Compound, Space group, lab value, Method, Remark, Formation energy [eV atom⁻¹]
NbTaLi₂O₆, "R3, rhombohedral", -, GGA-PBE, -, -2.67
PbSi3C4, P3m1, -, PET-OMat-S (machine-learned potential), -, 0.37
ordered LiCl₀.₅I₀.₅, "R3̄m, rhombohedral", -, MACE-MPA-0 (machine-learned potential), -, -1.57
rock-salt hafnium nitride, -, formation enthalpy = -368.84 kJ/mol (298 K), PW91, -, -1.80
ordered Ga₀.₇₅In₀.₂₅As, "Cm, monoclinic", -, r²SCAN+D3(BJ), doubtful: it includes the strain energy of another functional's geometry, -0.38
Ge4SSeTe2, C2/m, -, DFT-LDA, -, -0.18
Al₂GaF₉, "P4/mmm, tetragonal", -, PET-MAD-S 1.6+D3(BJ) (machine-learned potential), -, -3.54
Hg₂GeSe₄, "Aem2, orthorhombic", -, GGA-PBE, doubtful: it includes the strain energy of another functional's geometry, -0.14
Co₃MgK₄F₁₂, "C2, monoclinic", -, PBE+U, -, -2.90
Pb₂ZrTiO₆ (PZT 50/50), "P4/mmm, tetragonal", -, DFT-LDA, -, -2.71
SrSnS3, P63/mmc, -, MACE-MPA-0 (machine-learned potential), -, -0.90
SnGaFe₆, "P6̄m2, hexagonal", -, SevenNet-l3i5 (machine-learned potential), -, -0.09
ordered In₀.₅Ga₀.₅Te, "P6̄m2, hexagonal", -, SevenNet-0+D3(BJ) (machine-learned potential), -, -0.29
K2WCuF6, Fm-3m, -, GGA-PBEsol, -, -2.04
Pd4BC, I422, -, GGA-PBEsol, -, 0.36
YLa₃N, "Pm3̄m, cubic", -, r2SCAN meta-GGA, doubtful: it includes the strain energy of another functional's geometry, -0.57
CaCdMg₂S₄, "Cm, monoclinic", -, PET-MAD-S 1.6 (machine-learned potential), -, -1.56
Al₂CuAg, "Pmmm, orthorhombic", -, GGA-PBE, doubtful: it includes the strain energy of another functional's geometry, -0.06
Hf2MoCN2, P3m1, -, PET-MAD-S 1.6 (machine-learned potential), -, -1.27
WHfCo₂O₈, "Amm2, orthorhombic", -, GGA-PBEsol, not the ground state; doubtful: it includes the strain energy of another functional's geometry, -1.70
Ti₂MnNaF₁₁, "C2/m, monoclinic", -, PBE+U, -, -3.50
Ca3Ru2O7, I4/mmm, -, MACE-MPA-0 (machine-learned potential), -, -2.05
MoTaSSe₃, "P3m1, trigonal", -, DFT-LDA, doubtful: it includes the strain energy of another functional's geometry, -0.83
ordered HfSi₀.₅Ge₀.₅, "C2/m, monoclinic", -, r2SCAN meta-GGA, -, -0.47
Zn3O2S, Imm2, -, MACE-MPA-0 (machine-learned potential), -, -1.24
MgCdGe2O6, R3, -, DFT-LDA, -, -2.17
TiSiO₄ (titanium orthosilicate), "P6₃mc, hexagonal", -, r2SCAN meta-GGA, doubtful: it includes the strain energy of another functional's geometry, -3.12
PbSnO₃ (lead metastannate), "R32, rhombohedral", -, GGA-PBEsol, -, -1.40
MgAs₂O₆, "P4₂/mnm, tetragonal", -, GGA-PBEsol, doubtful, -1.63
Sn₂W, "P6₂22, hexagonal", -, GGA-PBEsol, doubtful: it includes the strain energy of another functional's geometry, 0.47
Cd2Bi2Te5, P-3m1, -, rev-vdW-DF2, -, -0.19
NbV4Pd4P4, I4/m, -, GGA-PBE, -, -0.60